optB86b-vdW gives filled skutterudite Fe4CeP12 a net moment of 0.00 μB per atom.